I41/amd YSi2(001) on a Cmcm BaPdS2(010) substrate; r2SCAN+rVV10 with HSE06 band edges (remark: this method failed a lab check: a barrier's change between two metals on one substrate); electron barrier 0.0940 eV; hole barrier 1.11 eV
SiGe(110)/α-FeSi2 interface; r2SCAN with HSE06 band edges; electron barrier 0.676 eV; hole barrier 0.358 eV
1L-WSi2N4 contacted by Ag(111); r2SCAN+rVV10 with HSE06 band edges (remark: this method failed a lab check: a barrier's change between two contacts, against spectra); electron barrier 0.591 eV; hole barrier 2.10 eV
Pm-3m LaPd3(110) on an I41/amd TiO2(101) substrate; r2SCAN+rVV10 with HSE06 band edges (remark: this method failed a lab check: a barrier's change between two metals on one substrate); electron barrier 0.152 eV; hole barrier 3.44 eV
Pm-3m SrTl(110) on Pca21 ZrO2(110); r2SCAN+rVV10 with HSE06 band edges (remark: this method failed a lab check: a barrier's change between two metals on one substrate); electron barrier 0.491 eV; hole barrier 5.01 eV
P-62m TaN(10-10) on a Cmcm Ca3VN3(010) substrate; r2SCAN+rVV10 with HSE06 band edges (remark: this method failed a lab check: a barrier's change between two metals on one substrate); electron barrier 0.461 eV; hole barrier 1.45 eV
ZnSe(110)/Ru interface; r2SCAN with HSE06 band edges (remark: this method failed a lab check: a barrier's change between two contacts on one III–V crystal; this method failed a lab check: a barrier's change between two nitrides or other such compounds on Si or Ge); electron barrier 0.681 eV; hole barrier 1.61 eV
film of amorphous Hf0.7Ta0.3O1.31N0.56 on GaN; r2SCAN with hybrid band edges (remark: a learned potential made the glass; this method failed a lab check: barrier for electrons); electron barrier 0.848 eV
Ru(0001)–Hf-terminated SrHfO3(101) interface; r2SCAN+rVV10 with HSE06 band edges; electron barrier 2.76 eV
Im-3m Na(110) on Fm-3m Cs2ZrCl6(110); r2SCAN+rVV10 with HSE06 band edges (remark: this method failed a lab check: a barrier's change between two metals on one substrate); electron barrier 0.382 eV; hole barrier 4.54 eV
Ag(001)–baddeleyite-structured HfO2(−111) interface; r2SCAN+rVV10 with HSE06 band edges; electron barrier 1.64 eV
Ga2AsP(001)/Li interface; r2SCAN with HSE06 band edges (remark: this method failed a lab check: a barrier's change between two contacts on one III–V crystal; this method failed a lab check: a barrier's change between two nitrides or other such compounds on Si or Ge); electron barrier 0.740 eV; hole barrier 1.07 eV
Pt2Si on Ga2AsP(001); r2SCAN with HSE06 band edges (remark: this method failed a lab check: a barrier's change between two contacts on one III–V crystal; this method failed a lab check: a barrier's change between two nitrides or other such compounds on Si or Ge); electron barrier 1.40 eV; hole barrier 0.406 eV
Fm-3m TiN(100) on P63/mmc CaIn2P2(10-10), fit 2; r2SCAN+rVV10 with HSE06 band edges (remark: this method failed a lab check: a barrier's change between two metals on one substrate); electron barrier 1.30 eV; hole barrier -0.159 eV
Fm-3m Ag(110) on P63/mmc InGaO3(11-20), fit 2; r2SCAN+rVV10 with HSE06 band edges (remark: this method failed a lab check: a barrier's change between two metals on one substrate); electron barrier 0.458 eV; hole barrier 2.84 eV
P4/mcc TaTe4(110) on R-3m SrCN2(01-12), fit 2; r2SCAN+rVV10 with HSE06 band edges (remark: this method failed a lab check: a barrier's change between two metals on one substrate); electron barrier 3.39 eV; hole barrier 1.02 eV
Fm-3m Cu(110) on an Imma Zn2SnO4(100) [spinel (110)] substrate; r2SCAN+rVV10 with HSE06 band edges (remark: this method failed a lab check: a barrier's change between two metals on one substrate); electron barrier 0.224 eV; hole barrier 2.59 eV
1L-GeS contacted by TiC(100); r2SCAN+rVV10 with HSE06 band edges (remark: the sheet didn't stay whole; this method failed a lab check: a barrier's change between two contacts, against spectra); electron barrier 1.91 eV; hole barrier 0.490 eV
Fm-3m Au(110) on a P21/m HfS3(001) substrate; r2SCAN+rVV10 with HSE06 band edges (remark: this method failed a lab check: a barrier's change between two metals on one substrate); electron barrier 0.0830 eV; hole barrier 1.85 eV
Pm-3m RuAl(100) on a Pnma BaCl2(100) substrate; r2SCAN+rVV10 with HSE06 band edges (remark: this method failed a lab check: a barrier's change between two metals on one substrate); electron barrier 2.21 eV; hole barrier 4.04 eV
In(101)–Sr-terminated SrHfO3(101) interface; r2SCAN+rVV10 with HSE06 band edges; electron barrier 2.26 eV
P-6m2 MoP(10-10) on a Pmn21 Cu2CdSiS4(010) substrate, lattice match 3; r2SCAN+rVV10 with HSE06 band edges (remark: this method failed a lab check: a barrier's change between two metals on one substrate); electron barrier 1.44 eV; hole barrier 0.914 eV
P63/mmc Cr2AlC(0001) on a Fm-3m LaN(100) substrate; r2SCAN+rVV10 with HSE06 band edges (remark: this method failed a lab check: a barrier's change between two metals on one substrate); electron barrier -0.590 eV; hole barrier 1.23 eV
1L-WS2 contacted by Ru(10-11); r2SCAN+rVV10 with HSE06 band edges (remark: this method failed a lab check: a barrier's change between two contacts, against spectra); electron barrier 0.855 eV; hole barrier 1.21 eV
R-3m PdCoO2(0001) on a Fd-3m Si(100) substrate, lattice match 3; r2SCAN+rVV10 with HSE06 band edges (remark: this method failed a lab check: a barrier's change between two metals on one substrate); electron barrier 0.638 eV; hole barrier 0.478 eV
Fm-3m Pt(111) on R-3c GaF3(0001); r2SCAN+rVV10 with HSE06 band edges (remark: this method failed a lab check: a barrier's change between two metals on one substrate); electron barrier 3.02 eV; hole barrier 4.74 eV
Fm-3m Ag(111) on Cmc21 Ge2ON2(100); r2SCAN+rVV10 with HSE06 band edges (remark: this method failed a lab check: a barrier's change between two metals on one substrate); electron barrier 2.47 eV; hole barrier 1.98 eV
P63/mmc Ru(10-10) on a P2/c ZnWO4(010) substrate; r2SCAN+rVV10 with HSE06 band edges (remark: this method failed a lab check: a barrier's change between two metals on one substrate); electron barrier 0.637 eV; hole barrier 3.71 eV
Pb(111)–YOF(0001) interface; r2SCAN+rVV10 with HSE06 band edges; electron barrier 2.86 eV
Pm-3m HfRu(110) on a F-43m AlSb(110) substrate; r2SCAN+rVV10 with HSE06 band edges (remark: this method failed a lab check: a barrier's change between two metals on one substrate); electron barrier 0.885 eV; hole barrier 0.669 eV
Cmcm ZrSi2(001) on a C2/c Ta2O5(100) substrate; r2SCAN+rVV10 with HSE06 band edges (remark: this method failed a lab check: a barrier's change between two metals on one substrate); electron barrier 0.369 eV; hole barrier 4.32 eV
film of amorphous P0.9Al0.1O2.4 on 4H-SiC; r2SCAN with hybrid band edges (remark: a learned potential made the glass; this method failed a lab check: barrier for electrons); electron barrier 4.95 eV